DFT results

Formula  Space group  Method  Calculated energy gap [eV]
CaIn2  P63/mmc  DFT (r2SCAN)  0.00